Simulation summary

vdW-DF-cx predicts that LiAg2Sb [P6_3/mmc] has a density of states within about 0.4 eV of the Fermi energy of 0.121 states/eV per atom and a Γ-point frequency of the computational cell's topmost phonon branch of 411.3 cm-1. DFT-PBEsol predicts that InHfTi2 [Cmmm] has a density of states within about 0.4 eV of the Fermi energy of 1.234 states/eV per atom and a Γ-point frequency of the computational cell's topmost phonon branch of 242.7 cm-1. DFT-HSE06 gives ordered Ta0.75Nb0.25Cr2 [P-4m2] a density of states within about 0.4 eV of the Fermi energy of 0.626 states/eV per atom. DFT-r2SCAN predicts that Ti3Nb2HfN6 [P312] (constrained to the HfNb2Mo3N6 lattice) has a density of states within about 0.4 eV of the Fermi energy of 0.501 states/eV per atom. DFT-HSE06 predicts that Al2Pt2NiCa [Cmmm] has a density of states within about 0.4 eV of the Fermi energy of 0.229 states/eV per atom, an isotropic shear modulus μ (Hill approximation) of 79.91 GPa, an E_Hill of 199.8 GPa, a Γ-point frequency of the computational cell's topmost phonon branch of 380.6 cm-1, an enthalpy of mixing ΔH_mix from the P6/mmm end members CaNi3Al2 and CaPt3Al2 of -40.11 meV atom⁻¹ and a Poisson's ratio (Hill) of 0.250. TASK predicts that Cu4MgP2 [P4_2/mnm] has a density of states within about 0.4 eV of the Fermi energy of 0.120 states/eV per atom. rVV10 gives MoTiW2Se8 [Pmm2] a density of states within about 0.4 eV of the Fermi energy of 0.375 states/eV per atom. DFT-HSE06 predicts that GaFe3Sb2 [P6/mmm] has a density of states within about 0.4 eV of the Fermi energy of 0.411 states/eV per atom and a largest local magnetic moment (spin contribution) of 3.070 Bohr magnetons. vdW-DF-cx predicts that NbTiS [P4/nmm] has a density of states within about 0.4 eV of the Fermi energy of 0.657 states/eV per atom. optB86b-vdW gives Ga5AlCo4Pt2 [I4/mmm] a density of states within about 0.4 eV of the Fermi energy of 0.412 states/eV per atom. DFT (LDA) predicts that TiSe3 [P2_1/m] has a density of states within about 0.4 eV of the Fermi energy of 0.281 states/eV per atom. DFT-PBEsol predicts that TiPO4 [Cmcm] (remark: doubtful) has a density of states within about 0.4 eV of the Fermi energy of 0.323 states/eV per atom. DFT-r2SCAN predicts that ordered Mg0.6Zn0.3Cd0.1 [Cm] has a density of states within about 0.4 eV of the Fermi energy of 0.298 states/eV per atom and a Γ-point frequency of the computational cell's topmost phonon branch of 299.8 cm-1. WC gives AgZnTi4Zr6 [I4/mmm] a density of states within about 0.4 eV of the Fermi energy of 1.210 states/eV per atom. DFT-HSE06 gives Pd9InSb2 [P-3m1] (+4.5% shear strain between [0001] and [1-100]) a density of states within about 0.4 eV of the Fermi energy of 0.260 states/eV per atom, an energy relative to the unstrained structure of 4.842 meV atom⁻¹ and a shear stress τ of 2.043 GPa. BEEF-vdW predicts that Bi3SnHf2 [P-4m2] has a density of states within about 0.4 eV of the Fermi energy of 0.469 states/eV per atom. DFT-r2SCAN gives Tl2CuAgSe4 [I-42m] a density of states within about 0.4 eV of the Fermi energy of 0.205 states/eV per atom and a Γ-point frequency of the computational cell's topmost phonon branch of 187.5 cm-1. r2SCAN+SOC predicts that Ca4YScSe6 [C2/m] has a density of states within about 0.4 eV of the Fermi energy of 0.379 states/eV per atom. DFT-PBEsol predicts that Pt3Mg [Fmmm] has a density of states within about 0.4 eV of the Fermi energy of 0.966 states/eV per atom and a Γ-point frequency of the computational cell's topmost phonon branch of 286.8 cm-1. PBEsol+D3(BJ) predicts that SrAg2Al3 [P6/mmm] has a density of states within about 0.4 eV of the Fermi energy of 0.296 states/eV per atom. DFT-HSE06 gives Nb2CoAl8 [P4/mmm] a density of states within about 0.4 eV of the Fermi energy of 0.396 states/eV per atom. DFT (LDA) gives CdAl [P-6m2] (1/1 SL) a density of states within about 0.4 eV of the Fermi energy of 0.407 states/eV per atom. rVV10 predicts that SnGe5P6 [Cm] (at p = 6 GPa) has a density of states within about 0.4 eV of the Fermi energy of 0.108 states/eV per atom. DFT-PBEsol gives trigonal BaSi2 [P-3m1] a density of states within about 0.4 eV of the Fermi energy of 0.352 states/eV per atom, an isotropic shear modulus μ (Hill approximation) of 40.82 GPa, an E_Hill of 98.91 GPa, an elastic constant C11 of 123.7 GPa, an elastic constant C12 of 38.37 GPa and an elastic constant C13 of 31.36 GPa. OFR2 predicts that CoTeO [P4/nmm] has a density of states within about 0.4 eV of the Fermi energy of 0.738 states/eV per atom, a DOS spin polarization near EF of -35.09 % and a largest local magnetic moment (spin contribution) of 2.018 Bohr magnetons. DFT-r2SCAN gives Co2GaSc [I4/mmm] a density of states within about 0.4 eV of the Fermi energy of 0.345 states/eV per atom and a Γ-point frequency of the computational cell's topmost phonon branch of 307.7 cm-1. DFT-HSE06 predicts that Zn4Au4Y2CaSr [C2/m] has a density of states within about 0.4 eV of the Fermi energy of 0.523 states/eV per atom and an enthalpy of mixing ΔH_mix from the P-3m1 end members SrYAu2Zn2 and CaYAu2Zn2 of 3.806 meV atom⁻¹. DFT-PBEsol predicts that In5GaS8 [I-4] (at 6 GPa) has a density of states within about 0.4 eV of the Fermi energy of 0.204 states/eV per atom. vdW-DF2 gives GaAlPt4Lu4 [C2/m] a density of states within about 0.4 eV of the Fermi energy of 0.636 states/eV per atom. DFT (LDA) gives Co3NiGa4Ge4 [I-42m] (remark: not the ground state) a density of states within about 0.4 eV of the Fermi energy of 0.587 states/eV per atom, a DOS spin polarization near EF of -2.02 % and a largest local magnetic moment (spin contribution) of 0.321 Bohr magnetons. vdW-DF2 predicts that Ir3Ru2NiSc6 [C2/m] has a density of states within about 0.4 eV of the Fermi energy of 0.414 states/eV per atom. DFT-PBEsol predicts that Zr2Ta2SiGe [Imma] (-1% biaxial strain in the (001) plane) has a density of states within about 0.4 eV of the Fermi energy of 0.397 states/eV per atom, an energy relative to the unstrained structure of 4.214 meV atom⁻¹ and an average in-plane stress (tensile positive) of -3.933 GPa.